Task: estimate the r²SCAN+rVV10 result for the neutral V_Co defect in Ni2CoMo [I4/mmm, No. 139] (periodic cell with 36 atoms).
Answer: density of states within about 0.4 eV of the Fermi level 0.989 states/eV per atom

Task: estimate the SCAN result for Pt9Ti2Ge [P4/mmm, No. 123] (remark: doubtful: the average over energy may be far from the value at the Fermi level itself, and can even change the other way).
Answer: density of states within about 0.4 eV of the Fermi level 0.561 states/eV per atom

Q: What does DFT-PBEsol give for Fe substituting for Co in VCoPt2 [P4/mmm] (1 in 8) (remark: doubtful)?
A: The density of states within about 0.4 eV of the Fermi level is 0.990 states/eV per atom, the spin polarisation near the Fermi level is -63.01 %, the net spin moment of the cell is 0.349 μB and the largest spin moment on one atom is 2.066 μB.

Q: What does DFT-r2SCAN give for the Sn_Cu defect in LTO lanthanum cuprate (1/4 substitution)?
A: The density of states within about 0.4 eV of the Fermi level is 0.089 states/eV per atom.

Q: What does DFT-PBEsol give for the neutral Cu_Ir defect in Cu6AgIr [P4/mmm, No. 123] (periodic cell with 32 atoms)?
A: The density of states within about 0.4 eV of the Fermi level is 0.509 states/eV per atom.

Q: What does v2-sregTM give for a freestanding sheet of V3WSe8?
A: The density of states within about 0.4 eV of the Fermi level is 0.404 states/eV per atom, the spin polarisation near the Fermi level is 10.00 % and the largest spin moment on one atom is 0.941 μB.

Q: What does DFT-PBEsol give for the neutral V_Fe defect (site 1 of 2) in FeLa [P63/mmc, No. 194] (periodic cell with 32 atoms)?
A: The density of states within about 0.4 eV of the Fermi level is 1.269 states/eV per atom, the spin polarisation near the Fermi level is -8.84 %, the net spin moment of the cell is 16.48 μB and the largest spin moment on one atom is 1.445 μB.

Q: What does DFT-r2SCAN give for Ag substituting for Rh in ScHfRhZn [F-43m] (1 in 8)?
A: The density of states within about 0.4 eV of the Fermi level is 0.627 states/eV per atom.

Task: estimate the DFT-PBEsol result for ZnCo4Si3 [R3, No. 146].
Answer: density of states within about 0.4 eV of the Fermi level 0.698 states/eV per atom, spin polarisation near the Fermi level -23.49 % and largest spin moment on one atom 0.444 μB

Q: What does DFT-HSE06 give for the neutral V_Y defect (site 2 of 2) in GaY6Te5 [C2/m, No. 12] (periodic cell with 36 atoms)?
A: The density of states within about 0.4 eV of the Fermi level is 0.321 states/eV per atom.

Q: What does r²SCAN+SOC give for the Ag_Al defect in beta1-AlCu3 [Fm-3m, No. 225] (1/8 substitution)?
A: The density of states within about 0.4 eV of the Fermi level is 0.261 states/eV per atom.

Task: estimate the HSEsol result for the O_C defect in MAX-phase niobium gallium carbide (1/8 substitution).
Answer: density of states within about 0.4 eV of the Fermi level 0.332 states/eV per atom